Simulation summary

crystal	system	theory	remark	result
ZrO2, polar orthorhombic phase (Pca21)	film orientation (011), biaxial strain ε = +3%	LDA	not checked against measurements	mean static permittivity (at fixed strain) 28.1; static permittivity normal to the film (at fixed strain) 29.1; mean optical permittivity 5.49; static permittivity along the long axis a (at fixed strain) 23.6; static permittivity along b (at fixed strain) 29.8; static permittivity along the polar axis c (at fixed strain) 30.9
antipolar Pbca-Hf0.5Zr0.5O2 with 6.25% of the host cations replaced by gallium and 1.56% of the oxygen sites left vacant to compensate	coherent with the (001) plane of the polar phase at -3% biaxial strain, in its own most stable orientation, one SQS supercell (Hf15Zr15Ga2O63)	LDA	not checked against measurements	energy relative to the polar Pca21 film -75.4 meV per formula unit
Sr3Ti2O7 in the Ruddlesden-Popper structure with lanthanum on strontium sites and aluminum on titanium sites (1 La and 1 Al in 2 formula units)	min-energy config. found, stress = 0, SG Pm	PBEsol	not checked against measurements	lowest zone-center optical phonon (24-atom cell, no LO-TO splitting) 44 cm-1; highest zone-center optical phonon (24-atom cell, no LO-TO splitting) 833 cm-1
bare TiN(100)	bis(tert-butylimido)bis(dimethylamido)molybdenum adsorbed on a full inhibitor layer of bis(dimethylamino)dimethylsilane (bound by SiMe2(NMe2)2 → SiC4H12N* + C2H6N*; 1.1 per nm²), 1.78 nm² cell, gas at 10 Pa	transition-state theory on optB88-vdW//r²SCAN+rVV10	not checked against measurements; with estimated vibrations	log10 of the equilibrium fractional coverage by the intact molecule, ignoring reactions (250 °C) -6.3
gas-phase reaction Zn(iPr)2 → ZnH(iPr) + propene	-	r²SCAN-D4//PBE0-D3(BJ)	not checked against measurements	reaction enthalpy at 298 K 85.7 kJ/mol
SiH2* on the Ni-terminated δ-Ni2Si(100) surface (axes b < a < c)	-	rev-vdW-DF2	this method missed its lab check	formation energy (against SiH4(g) and H2(g)) -1.23 eV
amorphous-phase InGaZnO4	O atom (bonded to 1 In, 1 Ga and 1 Zn; to 1 In, 1 Ga and 2 Zn without the defect; 2.51 Å from the defect) at an O vacancy (charge 0; the missing O was bonded to 3 In and 1 Ga; nearest metals In at 1.5 Å, In at 2.1 Å, Ga at 2.5 Å, In at 2.8 Å and Ga at 3.5 Å)	HSE06 on r²SCAN geometries	such values missed their lab check; a learned potential made the glass	quadrupole coupling C_Q of ¹⁷O 5.80 MHz
excess Ca atom in a SiC:H dielectric with 42% H	charge state 0, ground-state site in each structural model, averaged over models	r²SCAN	the glass is a bond-switching model	net spin moment 0 μB